Simulation summary

KScCl4 in Pbcn, No. 60
functional: r²SCAN+rVV10
mean Bader charge on potassium atoms: 0.88 e
mean Bader charge on scandium atoms: 2.02 e
mean Bader charge on chlorine atoms: -0.72 e